At the PBEsol level, SiO2 (P6322) (-1.6% uniaxial strain along [0001]) shows an average electron effective mass of 0.57 m₀. Measurements on SiO2 (amorphous) find an electron mass of 0.5 m_e (film, tunnelling effective mass, thermally grown thin oxide, Fowler-Nordheim tunnelling).
At the r2SCAN level, Nb1 Si4 Ti2 V1 (Pmmm) shows a heat of formation of -0.43 eV/atom.
According to HSE06, a sheet of As1 O6 Sb1 U1 (both in-plane lattice constants changed by +3%) (remark: doubtful) has an energy relative to the unstrained structure of 9.617 meV/atom.
At the PBEsol+U level, Ca1 O4 Sr1 Ti1 (Cmcm) shows a calculated E_g of 2.33 eV.
According to PET-OMat-S (machine-learned potential), Al5 Cu2 Ni2 Si3 (Fmm2) has an incompressibility of 113 GPa.
According to SCAN+rVV10, Ga1 Mg1 Pt1 (P63/mmc) has a reflectance at 589 nm of 74.35 %, a RI at 589 nm of 1.384, a k (589 nm) of 3.987, a RI at 193 nm of 1.317 and a k (193 nm) of 1.618.
At the LDA level, Cs2 F6 Tc1 (P-3m1) (remark: doubtful: the average over energy may be far from the value at the Fermi level itself, and can even change the other way) shows a density of states within about 0.2 eV of the Fermi energy of 1.811 states/eV per atom.
At the CAM-B3LYP level, Cs2 Na2 Ni1 Pd1 Se4 (Pmm2) shows a calculated lowest direct band-gap energy E_dir of 4.152 eV.
According to HSE06, In4SeS (R-3m) has a density of states within about 0.4 eV of the Fermi energy of 0.298 states/eV per atom.
At the MACE-MPA-0 (machine-learned potential) level, Al1 Ir6 Zr1 (P4/mmm) shows an elastic stiffness c44 of 169.5 GPa, a Poisson's ratio ν_H in the Hill approximation of 0.298, an aggregate compressional wave velocity V_P of 5.094 km/s, a polycrystalline shear wave velocity of 2.730 km/s and a Debye temperature derived from elastic moduli of 366.8 K.
According to r²SCAN+rVV10, Al1 Ga3 N1 P3 (Pmm2) has a calculated E_g of 0.97 eV.
At the PBEsol level, Al4 Cd1 Mg1 Y6 (P4/mmm) shows a density of states within about 0.4 eV of the Fermi energy of 0.585 states/eV per atom, a G_VRH of 33.09 GPa, a Hill Young's modulus E_H of 84.29 GPa, an elastic stiffness c11 of 81.25 GPa, an elastic stiffness c12 of 49.85 GPa and an elastic stiffness c13 of 55.19 GPa.
According to MS-PBEl, Al1 Ga1 V6 (P-4m2) (remark: doubtful: it includes the strain energy of another functional's geometry) has a heat of formation of -0.18 eV/atom.
According to TM, Se3 Te1 Ti1 Zr1 (Cm) (-3% (100) biaxial strain) has a density of states within about 0.2 eV of the Fermi energy of 0.249 states/eV per atom.
According to SevenNet-l3i5 (machine-learned potential), Cd1 F4 Sr1 (I41/a) (remark: without LO-TO splitting) has a highest Γ-point phonon frequency of 374 cm-1.
According to LDA, PbSn2Se2Te (Cmc21) has a calculated E_g of 0.43 eV.